Computed values

gaseous RhBr(CO)⁺ (doublet, cation of: bromo(carbonyl)rhodium) was studied in B2GP-PLYP-D3(BJ)//ωB97X-D3(BJ), where its quartet–doublet electronic energy gap (E<sub>Q</sub> − E<sub>D</sub>) equals 0.34 eV.